Relaxed structures from a DFT study of Si on Ga's site near the interface of SiO2 on the polar faces of GaN

They can include metastable forms and reference structures, such as a clean host or a free molecule. Learned potentials proposed many of the starting structures, and made any amorphous part.

A periodic cell (Ga157H12N150O146Si67, charge -1), relaxed in HSE06:
532
Lattice="11.0371 11.4701 0 -11.9201 11.4701 0 0.483 -0.349 25.1699" pbc="T T T"
N -9.175 8.862 0.446
N 2.303 8.861 0.439
N -3.022 7.219 0.516
N -3.46 18.686 0.509
N -6.887 11.127 0.619
N 4.593 11.127 0.61
N -2.099 4.197 0.705
N 3.221 5.744 0.718
N 0.118 6.493 0.723
N -6.068 8.024 0.7
N 5.411 8.022 0.691
N -2.541 15.666 0.707
N -5.673 16.36 0.747
N 5.805 16.362 0.749
N 2.781 17.214 0.723
N -0.323 17.962 0.726
N -0.77 9.576 0.831
N -1.211 21.046 0.832
N -1.168 1.201 0.912
N 1.008 3.48 0.855
N -3.761 10.365 0.858
N 7.718 10.365 0.851
N -10.031 11.943 0.854
N 1.448 11.942 0.852
N -1.61 12.671 0.914
N -4.726 13.407 0.909
N 6.753 13.407 0.904
N 0.567 14.95 0.856
N -7.811 14.202 0.972
N 3.666 14.201 0.969
Ga -7.407 9.36 1.23
Ga 4.071 9.361 1.218
Ga -3.467 5.446 1.271
Ga 1.88 7.075 1.27
Ga -1.225 7.748 1.262
Ga -4.281 8.559 1.336
Ga 7.2 8.558 1.323
Ga -10.45 10.101 1.323
Ga 1.028 10.1 1.322
Ga -3.909 16.915 1.269
Ga 1.439 18.544 1.274
Ga -1.666 19.218 1.261
Ga -2.505 2.445 1.442
Ga 2.762 4.007 1.44
Ga -0.358 4.752 1.368
Ga 4.996 6.211 1.369
Ga -5.164 11.596 1.4
Ga 6.314 11.595 1.394
Ga -8.204 12.365 1.366
Ga 3.276 12.364 1.361
Ga -2.945 13.914 1.446
Ga 2.321 15.475 1.442
Ga -0.799 16.221 1.37
Ga 4.555 17.683 1.379
Ga 0.561 1.715 1.504
Ga -2.025 10.9 1.501
Ga 9.453 10.901 1.498
Ga 0.12 13.184 1.504
Ga -6.043 14.668 1.532
Ga 5.434 14.667 1.529
N 1.897 7.056 3.249
N -1.231 7.784 3.245
N -7.39 9.326 3.226
N 4.087 9.326 3.21
N -1.674 19.254 3.247
N -0.335 4.733 3.321
N -3.423 5.505 3.257
N -6.496 6.265 3.316
N 4.982 6.262 3.305
N -4.292 8.545 3.284
N 7.189 8.544 3.271
N -10.459 10.079 3.282
N 1.021 10.076 3.28
N 6.306 11.597 3.348
N -8.245 12.369 3.339
N 3.235 12.366 3.334
N -0.777 16.203 3.324
N -3.866 16.976 3.258
N 1.453 18.525 3.253
N 0.58 1.686 3.421
N 2.763 3.987 3.371
N -2.063 10.854 3.42
N 9.414 10.854 3.418
N -5.171 11.6 3.354
N 0.138 13.156 3.42
N -2.972 13.917 3.394
N 8.507 13.917 3.389
N -6.055 14.672 3.443
N 5.422 14.67 3.438
N 2.322 15.456 3.371
Ga 3.213 5.781 3.949
Ga 0.118 6.532 3.907
Ga -2.974 7.269 3.942
Ga -6.067 8.057 3.929
Ga 5.41 8.058 3.901
Ga -9.134 8.823 3.936
Ga 2.349 8.825 3.934
Ga -0.326 18.001 3.909
Ga -3.419 18.74 3.938
Ga -1.181 21.019 3.948
Ga -1.194 1.179 4.026
Ga 0.996 3.483 4
Ga -2.107 4.25 3.966
Ga -5.166 5.005 3.984
Ga -0.736 9.548 3.951
Ga -3.844 10.323 3.978
Ga 7.631 10.321 3.971
Ga -6.938 11.087 3.968
Ga 4.539 11.082 3.965
Ga -10.013 11.855 3.97
Ga 1.467 11.853 3.968
Ga -1.634 12.648 4.029
Ga -4.733 13.381 4.016
Ga 6.745 13.379 4.011
Ga -7.84 14.16 4.007
Ga 3.639 14.155 4.007
Ga 0.555 14.951 4
Ga -2.549 15.72 3.967
Ga -5.61 16.479 3.983
Ga 2.771 17.247 3.953
N 0.997 3.467 5.927
N -2.11 4.249 5.911
N 3.232 5.77 5.894
N 0.127 6.526 5.872
N -2.974 7.28 5.9
N -6.055 8.053 5.897
N 5.425 8.051 5.856
N -9.131 8.83 5.894
N 2.363 8.831 5.891
N -0.726 9.558 5.897
N -3.843 10.327 5.929
N 7.629 10.318 5.923
N -6.935 11.093 5.927
N 4.541 11.076 5.923
N -10.028 11.854 5.919
N 1.451 11.851 5.912
N -4.751 13.394 5.949
N 6.729 13.387 5.939
N 0.552 14.935 5.927
N -2.554 15.721 5.913
N -5.623 16.485 5.931
N 5.86 16.475 5.926
N 2.783 17.234 5.895
N -0.322 17.997 5.878
N -3.424 18.753 5.902
N -1.176 21.028 5.897
N -1.637 12.637 5.97
N 9.841 12.635 5.968
N -7.845 14.168 5.952
N 3.633 14.159 5.95
Ga -0.333 4.737 6.533
Ga 1.905 7.046 6.508
Ga -1.207 7.794 6.54
Ga -2.058 10.819 6.549
Ga 9.408 10.819 6.54
Ga -2.982 13.926 6.539
Ga 8.493 13.925 6.537
Ga -0.775 16.203 6.532
Ga 1.46 18.509 6.506
Ga -1.658 19.265 6.538
Ga 0.591 1.676 6.567
Ga 2.749 4.001 6.555
Ga -3.427 5.511 6.596
Ga 4.983 6.296 6.559
Ga -4.291 8.549 6.572
Ga 7.165 8.545 6.553
Ga -7.369 9.312 6.575
Ga 4.128 9.294 6.578
Ga 1.025 10.079 6.58
Ga -5.165 11.604 6.57
Ga 6.305 11.601 6.566
Ga -8.272 12.367 6.557
Ga 3.209 12.352 6.562
Ga 0.155 13.141 6.568
Ga -6.067 14.697 6.559
Ga 5.412 14.687 6.557
Ga 2.308 15.461 6.557
Ga -3.871 16.983 6.593
Ga 4.54 17.742 6.574
Ga 0.569 21.553 6.575
N 1.933 7.05 8.421
N 1.474 18.512 8.43
N 0.603 1.668 8.519
N 2.73 4.027 8.49
N -0.337 4.715 8.469
N 5.022 6.407 8.541
N -1.213 7.797 8.486
N 7.064 8.517 8.537
N -4.282 8.557 8.533
N -7.355 9.314 8.546
N 1.052 10.075 8.536
N -2.033 10.804 8.492
N 9.414 10.792 8.483
N -5.157 11.616 8.521
N 6.314 11.602 8.501
N 3.21 12.329 8.497
N -8.279 12.375 8.503
N 0.166 13.132 8.517
N -3.003 13.926 8.462
N 8.476 13.922 8.457
N -6.083 14.733 8.502
N 5.397 14.695 8.495
N 2.277 15.468 8.491
N -0.785 16.185 8.471
N -3.894 16.981 8.549
N 4.543 17.74 8.532
N -1.692 19.271 8.489
N 0.565 21.56 8.546
N -3.449 5.507 8.553
N 4.252 9.192 8.56
Ga 0.168 6.524 9.004
Ga -1.651 12.64 9.011
Ga 9.815 12.635 9.009
Ga -0.3 17.992 8.999
Ga -2.106 4.217 9.131
Ga -6.934 11.134 9.12
Ga -4.763 13.432 9.128
Ga 6.715 13.409 9.128
Ga -7.872 14.206 9.062
Ga 3.608 14.168 9.059
Ga -2.552 15.692 9.129
Ga 1.885 20.263 9.137
Ga 0.977 3.465 9.187
Ga 3.211 5.8 9.173
Ga -2.962 7.282 9.198
Ga -6.018 8.021 9.204
Si 5.466 8.02 9.201
Ga 2.382 8.781 9.21
Ga -0.701 9.537 9.212
Ga -3.798 10.342 9.163
Ga 7.64 10.342 9.151
Ga 4.556 11.075 9.186
Ga 1.471 11.847 9.227
Ga -10.017 11.865 9.226
Ga 0.533 14.923 9.184
Ga 5.818 16.447 9.243
Ga 2.768 17.233 9.174
Ga -3.444 18.75 9.211
Ga -1.184 21.012 9.207
Ga -5.657 16.49 9.259
N 0.214 6.507 10.863
N 5.6 7.919 10.917
N 9.787 12.645 10.88
N -1.695 12.656 10.884
N -7.936 14.226 10.941
N 3.531 14.239 10.938
N -0.222 17.992 10.862
N -2.121 4.204 11.063
N 3.226 5.76 11.078
N 2.36 8.789 11.078
N -3.742 10.37 11.106
N 7.727 10.373 11.075
N -6.949 11.149 11.098
N 4.54 11.181 11.075
N -4.801 13.425 11.071
N 6.694 13.443 11.062
N -2.571 15.679 11.062
N 2.781 17.239 11.095
N 1.927 20.273 11.081
N 0.896 3.423 11.201
N -2.97 7.267 11.171
N -5.997 8.051 11.22
N -0.698 9.488 11.237
N 0.446 14.899 11.197
N -5.706 16.414 11.249
N -3.396 18.742 11.17
N -1.132 20.959 11.24
N -9.993 11.875 11.274
N 1.474 11.871 11.266
N 5.772 16.426 11.25
Ga -7.354 9.339 11.457
Ga -0.375 4.843 11.602
Ga -0.822 16.312 11.596
Ga 0.425 1.567 11.695
Ga -1.123 7.6 11.654
Ga -1.936 10.905 11.666
Ga 9.515 10.901 11.661
Ga -5.124 11.629 11.685
Ga 6.309 11.629 11.661
Ga -8.178 12.519 11.723
Ga 3.313 12.491 11.671
Ga -0.006 13.034 11.684
Ga -3.003 13.887 11.653
Ga 8.475 13.88 11.659
Ga -6.206 14.592 11.717
Ga 5.272 14.577 11.717
Ga -1.574 19.07 11.659
Ga 2.716 4.012 11.778
Ga -3.458 5.444 11.767
Ga 1.909 7.04 11.766
Ga 7.209 8.623 11.799
Ga 2.269 15.463 11.78
Ga -3.91 16.93 11.764
Ga 1.45 18.471 11.772
Ga 4.914 6.329 11.886
Ga -4.205 8.62 11.873
Ga 1.133 9.998 11.905
Ga 0.648 21.507 11.913
Ga 4.469 17.733 11.953
Ga 4.134 9.345 12.182
O -0.855 6.035 13.057
O -1.283 17.503 13.055
O -0.978 11.811 13.171
O 10.537 11.798 13.161
O -7.044 13.519 13.2
O 4.443 13.572 13.201
H 2.723 3.912 13.305
H 1.681 6.854 13.273
H 2.252 15.428 13.311
H 1.233 18.424 13.287
O -5.283 11.311 13.426
O 6.343 11.503 13.432
O -2.984 13.478 13.42
O 8.578 13.503 13.426
O -3.296 5.31 13.559
O 7.388 9.013 13.582
O -3.729 16.775 13.552
O 4.782 6.413 13.729
O -4.074 8.955 13.664
O -9.984 9.767 13.654
O 1.404 9.753 13.687
O 4.335 17.861 13.78
Si -1.877 5.578 14.244
Si -2.103 12.411 14.236
Si 9.413 12.401 14.241
Si -2.314 17.05 14.238
Si 7.085 10.42 14.339
Si -4.407 10.37 14.383
O -2.992 11.141 14.735
O 8.541 11.119 14.74
Si -6.966 13.883 14.804
Si 4.516 13.904 14.803
Si 2.356 9.478 14.945
O -5.867 15.093 14.885
O 5.62 15.109 14.907
O 2.713 19.543 14.948
O -1.346 4.26 14.99
O 3.093 8.042 15.007
Si -9.098 9.489 14.953
O -7.938 10.632 14.989
O 3.486 10.649 15.036
O -1.784 15.732 14.983
Si 3.934 6.673 15.081
Si 3.483 18.134 15.122
O 2.858 5.451 15.284
O -1.868 6.826 15.279
O -8.416 14.351 15.338
O 3.066 14.397 15.328
O 2.362 16.958 15.318
O -2.304 18.301 15.269
O -0.866 1.676 15.461
O -1.344 13.157 15.453
O 6.098 10.268 15.632
O 0.982 3.51 15.668
O -5.372 10.239 15.694
O -6.489 12.658 15.733
O 4.959 12.671 15.734
O 0.533 14.971 15.693
Si -0.579 3.203 15.931
Si 2.498 4.014 15.911
Si -1.033 14.674 15.935
Si 2.045 15.494 15.924
Si -6.731 11.073 15.979
Si 4.733 11.078 15.966
O -4.532 17.278 16.038
O -4.104 5.821 16.058
Si -5.14 15.759 16.171
Si 6.342 15.765 16.194
O 1.489 9.563 16.304
O 1.061 21.038 16.295
Si -2.959 6.929 16.45
Si -3.4 18.398 16.438
O -6.69 6.749 16.537
O 4.816 6.75 16.492
O -3.307 8.5 16.684
O 8.176 8.501 16.67
O -4.021 14.735 16.714
O 7.47 14.748 16.729
O -1.01 9.865 16.882
O -1.442 21.337 16.869
O -6.286 15.892 17.313
O 5.198 15.892 17.338
O -1.115 3.332 17.475
O 2.612 4.119 17.498
Si -2.482 9.634 17.511
Si 0.471 9.585 17.512
Si 8.998 9.639 17.494
O -7.206 10.798 17.499
O 4.317 10.793 17.505
O -1.574 14.802 17.476
O 2.183 15.592 17.51
Si 0.033 21.057 17.508
O -3.398 10.953 17.707
O 8.076 10.952 17.702
Si 5.276 5.925 17.826
O -2.356 6.455 17.875
Si 4.837 17.388 17.862
O -2.799 17.924 17.863
Si -2.639 3.189 18.058
Si -3.101 14.656 18.051
O 0.507 8.168 18.323
O 0.078 19.633 18.303
O -10.58 10.787 18.529
O 0.888 10.791 18.534
O -4.87 6.414 18.7
O 6.604 6.419 18.672
O -3.344 13.277 18.84
O 8.156 13.275 18.839
Si 2.751 4.865 18.9
O 4.063 5.822 18.885
Si 2.31 16.33 18.917
O 3.626 17.281 18.924
O -2.125 9.187 19.032
O 9.366 9.191 19.015
Si -7.033 11.282 19.031
Si 4.457 11.286 19.032
Si -3.913 11.779 19.017
Si 7.57 11.784 19.014
O -3.1 4.349 19.104
Si -3.335 5.955 19.067
O -3.564 15.821 19.089
Si -3.787 17.428 19.05
O 1.465 5.797 19.209
O -5.499 11.745 19.192
O 5.986 11.766 19.21
O 1.023 17.268 19.208
O -7.931 12.612 19.276
O 3.545 12.609 19.273
Si 0.991 7.294 19.598
Si 0.546 18.763 19.59
O 2.919 3.649 19.934
O 2.462 15.112 19.947
O -7.449 10.036 20.008
O 4.034 10.042 20.012
Si -10.723 11.327 20.055
Si 0.751 11.322 20.06
O 2.271 8.038 20.242
O 1.817 19.514 20.241
O 1.648 1.397 20.273
O 1.206 12.859 20.285
Si -8.791 13.563 20.274
Si 2.686 13.555 20.277
Si -2.047 10.098 20.373
Si 9.437 10.096 20.361
O -3.322 11.08 20.361
O 8.163 11.078 20.354
O -3.323 18.082 20.445
O -2.871 6.611 20.46
O -0.781 11.09 20.497
O 10.704 11.087 20.488
O -0.693 18.594 20.644
O -0.241 7.123 20.662
Si -8.609 9.369 20.938
Si 2.874 9.368 20.936
O -9.789 10.466 21.046
O 1.684 10.454 21.046
Si -1.705 7.357 21.3
Si -2.156 18.825 21.286
O -1.992 8.942 21.486
O -2.437 20.41 21.473
O -7.962 13.655 21.655
O 3.522 13.654 21.655
O -6.574 11.514 22.355
O 4.909 11.515 22.353
O -8.237 8.923 22.462
O 3.244 8.926 22.463
O -1.826 6.759 22.828
Si -7.094 12.955 22.804
Si 4.387 12.953 22.804
O -2.273 18.224 22.812
O -5.754 8.967 23.428
O 5.732 8.965 23.42
O 4.931 4.496 23.503
O 1.133 7.651 23.522
O 4.491 15.972 23.503
O 0.694 19.121 23.526
O -1.686 2.242 23.622
O -3.113 4.418 23.642
O -0.418 4.605 23.55
O 2.336 5.05 23.564
O -5.886 13.724 23.568
O -2.127 13.713 23.622
O 5.592 13.725 23.571
O -3.553 15.888 23.643
O -0.86 16.078 23.553
O 1.896 16.52 23.569
O 1.12 1.182 23.745
O -4.505 6.574 23.665
O 6.976 6.571 23.659
O 0.677 12.654 23.746
O 4.277 6.922 23.812
O -3.165 8.645 23.841
O 8.322 8.641 23.837
Si 2.3 8.704 23.782
Ga -5.879 10.708 23.797
O -1.575 10.659 23.844
Ga 5.605 10.705 23.79
O 9.909 10.657 23.841
O -4.135 11.228 23.827
O 7.349 11.226 23.818
O 3.833 18.396 23.82
Si 1.863 20.171 23.786
Ga 0.772 5.903 23.933
Si -2.951 7.06 23.948
O -9.809 10.204 23.879
O 1.662 10.205 23.877
O 3.251 12.52 23.948
Ga 0.333 17.372 23.938
Si -3.391 18.526 23.939
O -8.227 12.524 23.951
Ga -5.314 15.481 23.967
Ga 6.164 15.482 23.968
Ga -0.624 0.898 24.109
Si -1.684 3.778 24.052
Si 3.782 5.393 24.093
Si -5.741 7.567 24.102
Si 5.739 7.565 24.094
Ga -1.066 12.368 24.111
Si -2.124 15.248 24.055
Si 3.343 16.865 24.098
Si -3.037 10.174 24.262
Si 8.446 10.172 24.255
Si -9.602 11.753 24.267
Si 1.875 11.753 24.265
H 1.501 3.075 25.004
H -0.343 9.348 24.987
H 1.059 14.546 25.005
H -0.784 20.817 24.987
H -4.271 13.021 25.055
H 7.207 13.022 25.05
H -7.249 13.866 25.128
H 4.227 13.867 25.125
